DFT results

At the RPBE level, aluminum at the (10-13)[1-210] symmetric tilt grain boundary in hcp ruthenium (1 solute atom per 0.67 nm²) (remark: the same calculation in r2SCAN missed its lab check) shows an E_seg,min (from a bulk Ru substitutional site, negative if bound) of -0.49 eV.